DFT results

Compound  Space group  Case  Theory  Remark  Result
tetragonal MgHgSn<sub>2</sub>As<sub>4</sub>  I-4  -  r²SCAN + SOC  The undoped crystal's own electrons and holes change the coefficient by 10 μV/K or more up to 10¹⁸ per cm³ at 300 K, up to 10¹⁹ at 600 K and up to 10²⁰ at 900 K, and the second set's often at heavier doping and lower temperature too. Those values, of which some even have their sign reversed, hang on the gap, and on giving electrons and holes the same relaxation time. r2SCAN usually makes a gap too narrow. HSE06 gives these bands a gap of 0.41 eV  300 K conductivity-to-relaxation-time ratio (undoped) 0.12 ×10¹⁸ per Ω m s; 600 K conductivity-to-relaxation-time ratio (undoped) 0.64 ×10¹⁸ per Ω m s; 900 K conductivity-to-relaxation-time ratio (undoped) 1.5 ×10¹⁸ per Ω m s
grattarolaite (Fe<sub>3</sub>O<sub>3</sub>(PO<sub>4</sub>))  -  -  r²SCAN+U  -  centroid of the Fe-projected phonon DOS 261 cm⁻¹; centroid of the P-projected phonon DOS 637 cm⁻¹; centroid of the O-projected phonon DOS 478 cm⁻¹
CaMg2SbAs  P3m1  -  r²SCAN + SOC  The undoped crystal's own electrons and holes change the coefficient by 10 μV/K or more up to 10¹⁸ per cm³ at 900 K, and the second set's often at heavier doping and lower temperature too. Those values hang on the gap, and on giving electrons and holes the same relaxation time. r2SCAN usually makes a gap too narrow. HSE06 gives these bands a gap of 1.36 eV  n<sub>i</sub> at 600 K 6.5e+14 cm^-3; n<sub>i</sub> at 900 K 6.2e+16 cm^-3
cubic sodium antimonide  Fm-3m  -  r²SCAN + SOC  The undoped crystal's own electrons and holes change the coefficient by 10 μV/K or more up to 10¹⁸ per cm³ at 900 K, and the second set's often at heavier doping and lower temperature too. Those values hang on the gap, and on giving electrons and holes the same relaxation time. r2SCAN usually makes a gap too narrow. HSE06 gives these bands a gap of 0.96 eV  n<sub>i</sub> at 600 K 3.3e+15 cm^-3; n<sub>i</sub> at 900 K 1.9e+17 cm^-3
orthorhombic ZnInON  Pmc2<sub>1</sub>  calculated at 600 K  r²SCAN  -  κ<sub>L</sub> along a in a single 100 nm grain 5.0 W/mK; lattice thermal conductivity along the b axis within a single 100 nm grain 3.8 W/mK; κ<sub>L</sub> along c in a single 100 nm grain 4.8 W/mK
HfP2  Pnma  electrons  HSE06 + SOC  -  thermoelectric power (TEP) at 900 K with doping of 1e+18 per cubic centimetre 0 μV/K; thermoelectric power (TEP) at 900 K with doping of 1e+19 per cubic centimetre 0 μV/K; thermoelectric power (TEP) at 900 K with doping of 1e+20 per cubic centimetre -2 μV/K; thermoelectric power (TEP) at 900 K with doping of 1e+21 per cubic centimetre -29 μV/K
β-molybdenum ditelluride  -  -  r²SCAN + SOC  The undoped crystal's own electrons and holes change the coefficient by 10 μV/K or more up to 10²⁰ per cm³ at 300 K, up to 10²¹ at 600 K and up to 10²¹ at 900 K, and the second set's often at heavier doping and lower temperature too. Those values, of which some even have their sign reversed, hang on the overlap, and on giving electrons and holes the same relaxation time. r2SCAN can close a real gap. HSE06 gives these bands no gap  n<sub>i</sub> at 300 K 1.5e+20 cm^-3; n<sub>i</sub> at 600 K 2.8e+20 cm^-3; n<sub>i</sub> at 900 K 4.5e+20 cm^-3
hexagonal BaSr<sub>2</sub>In<sub>6</sub>O<sub>12</sub>  P-6  calculated at 300 K  r²SCAN  -  median MFP of heat-carrying phonons 30 nm; median speed of heat-carrying phonons 2.8 km/s; κ-weighted median phonon relaxation time 8.9 ps